orthorhombic tridymite (SiO2) (C2221), +4.5% uniaxial strain along [010], other dimensions held
functional: GGA-PBEsol
⟨dNN⟩: 1.616 Å
d_min(Si–first shell): 1.613 Å
maximum first-shell bond length around silicon: 1.622 Å

Cd8S7Se (P3m1), +3% uniaxial strain along [1-100]
functional: PBEsol+D3(BJ)
strain-induced change in total energy: 3.270 meV/atom
stress along the uniaxial loading direction (positive for tension): 1.427 GPa

GeO2 (P213)
functional: r2SCAN+D3(BJ)
calculated direct band gap: 4.019 eV
observed: GeO2 (rutile, P42/mnm): optical gap 5.35 eV (direct-allowed transition)

2H-SnS2, -2.4% biaxial strain in the (0001) plane, other dimensions held
functional: LDA
strain-induced change in total energy: 14.19 meV/atom
half-trace of the in-plane stress tensor (compression negative): -4.599 GPa